DFT results

When tetragonal ScAu4 (I4/m) (element: Au) is calculated with r²SCAN, the average screening-induced shift of the gold 4f7/2 level is 0.03 eV.
We ran r²SCAN on orthorhombic TmAu3 (Pmmn) and found that its average screening-induced shift of the gold 4f7/2 level is 0.05 eV.